Within r2SCAN+rVV10, the reaction O-H* + Hf(NMe2)4 → O-Hf(NMe2)3* + HNMe2 (Hf(NMe2)4 = tetrakis(dimethylamido)hafnium) at a full inhibitor layer of ethanol (bound by EtOH + OH* → C2H5O* + H2O; 5.9 per nm²), less one molecule per cell, on a-HfO₂ with a surface OH coverage of 6.7 per nm² (lateral cell area: 1.19 nm²) (remark: an unconfirmed saddle; one patch of a glass that a learned potential made) is found to have a TS bond length of the reacting H–N pair of 1.02 Å, a TS bond length of the reacting Hf–O pair of 2.83 Å, a TS bond length of the reacting O–H pair of 2.76 Å and a TS bond length of the reacting Hf–N pair of 2.29 Å.
Within r2SCAN+rVV10, the reaction O-H* + Mo(NtBu)2(NMe2)2 → O-Mo(NtBu)2(NMe2)* + HNMe2 (Mo(NtBu)2(NMe2)2 = bis(tert-butylimido)bis(dimethylamido)molybdenum) at a full inhibitor layer of acetic acid (bound by AcOH + OH* → C2H3O2* + H2O; 3.4 per nm²), less one molecule per cell, on a-SiO₂ with a surface OH coverage of 4.1 per nm² (lateral cell area: 1.45 nm²) (remark: an unconfirmed saddle; one patch of a glass that a learned potential made; the slab has a lower form) is found to have a TS bond length of the reacting H–N pair of 1.24 Å, a TS bond length of the reacting Mo–O pair of 3.43 Å, a TS bond length of the reacting O–H pair of 1.24 Å and a TS bond length of the reacting Mo–N pair of 2.08 Å.
The reaction N-H* + Hf(NMe2)4 → N-Hf(NMe2)3* + HNMe2 (Hf(NMe2)4 = tetrakis(dimethylamido)hafnium) at a full inhibitor layer of dichlorodimethylsilane (bound by SiMe2Cl2 + H* → SiC2H6Cl* + HCl; 2.6 per nm²), less one molecule per cell, on a-Si₃N₄ with 4.3 NH₂/nm² and 4.3 NH/nm² (lateral cell area: 1.16 nm²) was studied in r2SCAN+rVV10 (remark: one patch of a glass that a learned potential made; the slab has a lower form), where its min of the two reacting H-N distances at the TS equals 1.29 Å, its longer of the two reacting H-N distances at the TS equals 1.33 Å, its min of the two reacting Hf-N distances at the TS equals 2.22 Å and its longer of the two reacting Hf-N distances at the TS equals 2.45 Å.
The reaction [C6H4N3]H* + Hf(NMe2)4 → [C6H4N3]Hf(NMe2)3* + HNMe2 (Hf(NMe2)4 = tetrakis(dimethylamido)hafnium) at a full inhibitor layer of benzotriazole (bound by benzotriazole → C6H5N3*; 1.9 per nm²) on clean Ru(0001) (lateral cell area: 1.57 nm²) was studied in r2SCAN+rVV10, where its min of the two reacting H-N distances at the TS equals 1.22 Å, its longer of the two reacting H-N distances at the TS equals 1.37 Å, its min of the two reacting Hf-N distances at the TS equals 2.20 Å and its longer of the two reacting Hf-N distances at the TS equals 3.50 Å.